Computed values

Q: What does r2SCAN meta-GGA give for TiPN$_3$ (P$\bar{1}$)?
A: The CBM effective mass is 0.75 mₑ.

Q: What does r²SCAN+U give for KCo(SO$_4$)$_2$ (C2/m)?
A: The electric field gradient V$_{zz}$ at K is -1.92 ×10²¹ V/m², the K-site field-gradient asymmetry parameter is 0.18, the K NQCC (absolute value) is 2.79 MHz, the highest pure quadrupole resonance frequency of potassium is 1.40 MHz, the electric field gradient V$_{zz}$ at Co is -18.5 ×10²¹ V/m² and the Co-site field-gradient asymmetry parameter is 0.65.

Q: What does r2SCAN meta-GGA give for K$_5$In$_3$F$_{14}$ (P4/mnc)?
A: The average partial charge on potassium by Bader partitioning is 0.91 e, the average partial charge on indium by Bader partitioning is 2.19 e and the average partial charge on fluorine by Bader partitioning is -0.79 e.

Task: estimate the r2SCAN meta-GGA result for Ti$_3$Au$_2$Al (P4/mmm).
Answer: average volume per atom 16.7 Å³ per atom

Q: What does r²SCAN+U give for Tl$_2$CrSnF$_6$ (Pmmn)?
A: The average partial charge on thallium by Bader partitioning is 0.85 e, the average partial charge on chromium by Bader partitioning is 1.60 e, the average partial charge on tin by Bader partitioning is 1.58 e and the average partial charge on fluorine by Bader partitioning is -0.81 e.

Q: What does r2SCAN meta-GGA give for Ta$_{14}$WSn (Cmmm)?
A: The N(E$_F$) with SOC is 1.10 per eV per atom.

Q: What does r²SCAN+rVV10 give for Rb$_2$IBr (R$\bar{3}$m)?
A: The average volume per atom is 44.2 Å³ per atom.

Task: estimate the r²SCAN+U result for KGeWO$_5$ (C2/c).
Answer: electron effective mass along [001] 0.79 mₑ, electron effective mass along [010] 5.4 mₑ and effective mass of electrons normal to the (100) plane 9.6 mₑ

Q: What does r2SCAN meta-GGA give for ScPd$_2$Ga$_2$Sn (P$\bar{3}$m1)?
A: The reflectivity for light of wavelength 450 nm is 51 %, the reflectivity for light of wavelength 550 nm is 60 %, the reflectivity for light of wavelength 633 nm is 62 % and the reflectivity for light of wavelength 650 nm is 63 %.

Q: What does r2SCAN meta-GGA give for BaMgCdF$_6$ (Imma)?
A: The average partial charge on barium by Bader partitioning is 1.75 e, the average partial charge on magnesium by Bader partitioning is 1.79 e, the average partial charge on cadmium by Bader partitioning is 1.52 e and the average partial charge on fluorine by Bader partitioning is -0.84 e.

Task: estimate the r2SCAN meta-GGA result for TaNb$_6$Mo$_2$ (C2/m).
Answer: interband part of Im ε(ω) at a photon energy of 3 eV 20 and interband part of Im ε(ω) at a photon energy of 5 eV 20

Q: What does r2SCAN meta-GGA give for Ni$_6$In$_2$C (Fm$\bar{3}$m)?
A: The electric field gradient V$_{zz}$ at Ni is 1.46 ×10²¹ V/m², the Ni-site field-gradient asymmetry parameter is 0.00, the Ni NQCC (absolute value) is 5.71 MHz, the highest pure quadrupole resonance frequency of nickel is 2.85 MHz, the electric field gradient V$_{zz}$ at In is 0.00 ×10²¹ V/m² and the electric field gradient V$_{zz}$ at C is 0.00 ×10²¹ V/m².